## MgHg3Se4 (P-43m), on the lattice of MgHg3S4
HSE06 results
theoretical E_g^dir: 1.106 eV

## AsSeCl (C2/m, monoclinic), P = 4 GPa
DD-PBE0 results
theoretical E_g^dir: 1.790 eV